Relaxed structures from a DFT study of the reaction NH3* → NH2* + H* on Mo(321) precovered with 3.0 (CH3)3CN per nm²

They can include metastable forms and reference structures, such as a clean host or a free molecule. Learned potentials proposed many of the starting structures, and made any amorphous part.

A slab (C20H45Mo99N5), relaxed in rev-vdW-DF2 with the first 45 atoms held:
169
Lattice="13.6343 0 0 -5.9991 12.2436 0 0 0 27.5" pbc="T T F"
Mo 0 0 6
Mo 2.363 1.36 6
Mo 4.727 2.721 6
Mo 7.09 4.081 6
Mo 9.453 5.442 6
Mo -1.818 6.802 6
Mo 0.545 8.162 6
Mo 2.909 9.523 6
Mo 5.272 10.883 6
Mo 9.271 0.291 6.841
Mo 11.635 1.652 6.841
Mo 0.364 3.012 6.841
Mo 2.727 4.373 6.841
Mo 5.09 5.733 6.841
Mo 7.453 7.093 6.841
Mo -3.818 8.454 6.841
Mo -1.454 9.814 6.841
Mo 0.909 11.175 6.841
Mo 4.908 0.583 7.683
Mo 7.272 1.943 7.683
Mo 9.635 3.304 7.683
Mo -1.636 4.664 7.683
Mo 0.727 6.025 7.683
Mo 3.09 7.385 7.683
Mo 5.454 8.745 7.683
Mo 7.817 10.106 7.683
Mo -3.454 11.466 7.683
Mo 0.545 0.875 8.525
Mo 2.909 2.235 8.525
Mo 5.272 3.595 8.525
Mo 7.635 4.956 8.525
Mo 9.998 6.316 8.525
Mo -1.272 7.677 8.525
Mo 1.091 9.037 8.525
Mo 3.454 10.397 8.525
Mo 5.817 11.758 8.525
Mo 9.817 1.166 9.366
Mo 12.18 2.526 9.366
Mo 0.909 3.887 9.366
Mo 3.272 5.247 9.366
Mo 5.636 6.608 9.366
Mo 7.999 7.968 9.366
Mo -3.272 9.328 9.366
Mo -0.909 10.689 9.366
Mo 1.454 12.049 9.366
Mo 3.112 0.121 10.229
Mo 5.472 1.476 10.218
Mo 7.817 2.823 10.238
Mo 10.175 4.199 10.217
Mo -1.095 5.547 10.211
Mo 1.277 6.917 10.212
Mo 3.634 8.273 10.201
Mo 6.007 9.632 10.222
Mo -5.262 11 10.22
Mo -0.698 8.579 11.03
Mo 4.042 11.294 11.04
Mo 12.38 0.398 11.07
Mo 1.125 1.784 11.068
Mo 3.485 3.136 11.067
Mo 5.851 4.495 11.097
Mo 8.203 5.851 11.073
Mo -3.073 7.201 11.08
Mo 1.654 9.938 11.062
Mo 8.04 0.691 11.902
Mo 10.385 2.055 11.915
Mo -0.913 3.408 11.85
Mo 1.431 4.794 11.899
Mo 3.841 6.155 11.899
Mo 6.194 7.5 11.888
Mo 8.554 8.851 11.911
Mo -2.706 10.208 11.897
Mo -0.344 11.603 11.911
Mo -0.518 6.425 12.742
Mo 4.195 9.18 12.746
Mo 3.668 0.958 12.787
Mo 8.464 3.703 12.789
Mo 10.765 5.096 12.785
Mo 1.815 7.82 12.753
Mo 6.571 10.514 12.789
Mo -4.702 11.896 12.758
Mo 6.031 2.39 12.875
Mo -2.491 8.046 13.443
Mo 12.967 1.283 13.466
Mo 1.628 2.631 13.461
Mo 3.88 4.007 13.517
Mo 6.359 5.288 13.541
Mo -0.199 9.411 13.536
Mo 2.248 10.781 13.464
Mo 8.668 6.673 13.595
Mo 4.565 12.141 13.576
Mo 6.263 0.074 14.241
Mo 11.02 2.867 14.238
Mo 4.298 6.994 14.222
Mo -4.513 9.627 14.22
Mo 8.515 1.459 14.298
Mo -0.386 4.256 14.35
Mo 1.969 5.644 14.319
Mo 6.564 8.272 14.252
Mo -2.276 10.973 14.273
N 5.592 3.619 14.586
N 10.33 1.16 15.314
N 8.335 8.008 15.299
N -0.458 10.652 15.301
N 0.792 4.986 15.791
H 1.475 8.737 15.942
H 5.237 1.243 15.997
H 2.07 10.414 16.045
H 3.786 2.251 16.068
C 5.65 3.387 16.055
H 7.769 3.961 16.125
H 6.56 11.974 16.076
H 7.448 2.179 16.157
H 12.832 1.481 16.314
C 4.818 2.167 16.442
H 5.501 5.535 16.443
H -2.911 7.405 16.36
H -0.895 8.22 16.403
C 7.096 3.182 16.514
H 3.962 4.656 16.524
H 9.723 5.943 16.46
C 1.429 9.66 16.54
H 4.292 10.96 16.54
C -0.01 10.183 16.642
C 12.299 0.596 16.708
C 10.781 0.833 16.697
C 8.616 7.797 16.744
C 5.032 4.596 16.776
C 9.879 6.945 16.896
H -4.048 9.755 16.917
H 7.353 6.06 16.993
C -0.918 9.052 17.126
H 10.845 2.95 17.222
H -1.955 9.404 17.219
C 4.081 11.814 17.204
H 2.994 11.97 17.236
H 0.663 2.785 17.339
H -1.345 4.355 17.271
C 0.742 4.963 17.258
H 6.5 7.608 17.258
H 7.854 9.752 17.338
H 0.605 12.156 17.349
H 2.308 3.451 17.431
H -1.1 6.114 17.367
C 7.45 7.068 17.414
C 8.788 9.172 17.412
H 4.81 2.029 17.536
H 2.644 6.011 17.529
H 1.216 7.07 17.5
H 1.86 9.461 17.536
C 10.427 2.011 17.617
H 7.166 3.146 17.613
C -0.072 11.34 17.648
H 12.665 0.406 17.73
H 9.336 2.13 17.692
C -0.714 5.144 17.708
H -1.095 11.742 17.713
C 1.269 3.604 17.752
C 1.594 6.098 17.843
H 5.137 4.509 17.87
H 10.156 6.83 17.957
H -0.59 8.676 18.109
H 4.426 11.562 18.22
H 7.622 6.978 18.499
H 9.054 9.068 18.476
H 10.829 1.853 18.63
H 0.23 10.992 18.649
H -0.802 5.092 18.805
H 1.231 3.553 18.852
H 1.56 6.079 18.944
